Within WC, BiGe₂SbTe₅ (P3m1) is found to have a theoretical band gap of 0.39 eV.
LaYAl₂O₆ (R32) was studied in r²SCAN, where its formation energy equals -3.60 eV/atom.
HfW₃O₈ (Immm) was studied in DFT-LDA, where its density of states within about 0.4 eV of the Fermi level equals 0.373 states/eV per atom.
Gd2LaNi13C2 (P6/mmm) was studied in PBE+U, where its largest spin moment on one atom equals 6.930 μB.
LiAuRe₂O₈ (I4̄) was studied in GGA-PBE, where its theoretical band gap equals 1.18 eV.
Ag₂NiSn (Pmn2₁) (-2.4% biaxial strain in the (010) plane) was studied in GGA-PBEsol, where its density of states within about 0.2 eV of the Fermi level equals 0.464 states/eV per atom, its energy relative to the unstrained cell equals 6.859 meV/atom and its mean in-plane stress, positive in tension equals -2.842 GPa.
Within SevenNet-l3i5 (machine-learned potential), HfCoPt₆ (P4/mmm) is found to have a bulk modulus of 236 GPa.
SnGeO₂ (Pmc2₁) was studied in MS2, where its hole mass (harmonic mean over directions) equals 0.543 m_e.
Sc₂AlB₃N₆ (P6̄) (on the lattice of Ga2AlB3N6) was studied in PBE+D3(BJ), where its electron effective mass equals 0.97 m_e.
Within vdW-DF-cx, hafnium zirconate (P4̄m2) (remark: doubtful: it includes the strain energy of another functional's geometry) is found to have a formation energy of -3.69 eV/atom.
Within GGA-PBE, VReS₂Te₂ (P6̄m2) is found to have a density of states within about 0.2 eV of the Fermi level of 0.523 states/eV per atom.
hexagonal boron nitride was studied in DFT-LDA, where its electron effective mass equals 0.51 m_e.
Within DFT-LDA, an atomically thin sheet of HfW₂S₃Se₃ (+1.5% biaxial strain in its plane) is found to have a theoretical smallest direct gap of 0.480 eV.
Co₂IrPd₂Si₅ (P4mm) (at 6 GPa) was studied in MACE-MPA-0 (machine-learned potential) (remark: doubtful: it relaxed to a cell whose proportions differ from the given one's by over 8%), where its volume equals 12.2 Å³/atom.
Within r²SCAN, an atomically thin sheet of Al₄TeSeS₂ is found to have a mean distance to the nearest neighbour of 2.414 Å, a height between the outermost atoms of 4.981 Å, a lattice constant a of 3.753 Å, a lattice constant b of 6.471 Å and a mean distance from the Al site to its 4 nearest neighbours of 2.476 Å.
Within GGA-PBE, NaRuO₂ (R3̄m) (-4.5% uniaxial strain along [0001], other dimensions held) is found to have a largest spin moment on one atom of 0.828 μB, an energy relative to the unstrained cell of 13.36 meV/atom and a uniaxial stress, positive in tension of -8.277 GPa.